Computed values

Zr$_{2}$CN$_{4}$ [#164]; DFT (LDA); atomic volume 12 Å³ per atom
La$_{2}$Pd$_{2}$PSbO$_{2}$ [#99]; DFT (r2SCAN) (remark: without LO-TO splitting); highest Γ-point phonon frequency 385 cm⁻¹
In$_{4}$GaNSb$_{4}$ [#160]; revTPSS; density of electronic states g(E) within roughly 0.2 eV on either side of the Fermi level 0.187 states/eV per atom
Cu$_{2}$ZrBi$_{2}$ [#164]; LAK; E$_{f}$ -0.1 eV/atom
MoSbBi [#139]; r2SCAN+D3(BJ); E$_{f}$ 0.1 eV/atom
Sr$_{2}$PbSe$_{3}$ [#164]; PET-OMat-S (machine-learned potential); E$_{f}$ -1.6 eV/atom
potassium tantalate [#221], +5.4% [001]/[110] shear strain; DFT (r2SCAN); ⟨d$_{NN}$⟩ 2.150 angstrom; smallest first-neighbour distance of tantalum 1.995 angstrom; maximum first-shell bond length around tantalum 1.996 angstrom
tetragonal Ag2 Be1 Sn1 Te4 [I$\bar{4}$]; DFT (r2SCAN); E$_{f}$ -0.2 eV/atom